First-principles data

* beta-Ga2O3 [C2/m], Cl hopping between interstitial positions, path: the lowest for long-range travel along one line, charge -1: DFT (r2SCAN) (remark: not checked against measurements) migration barrier 0.21 eV